La2Fe2O3S2 [I4/mmm] by r2SCAN => 5d orbital population per La atom (occupied states) 1.2, occupied La 5d band center relative to the valence band maximum -3.85 eV, 4f orbital population per La atom (occupied states) 0.2, occupied La 4f band center relative to the valence band maximum -2.94 eV, 3d orbital population per Fe atom (occupied states) 6.3, occupied Fe 3d band center relative to the valence band maximum -3.08 eV
MoTiGe [Pnma, No. 62] by r2SCAN => ⟨q_Bader⟩(Ti) 1.30 e, ⟨q_Bader⟩(Mo) -0.09 e, ⟨q_Bader⟩(Ge) -1.21 e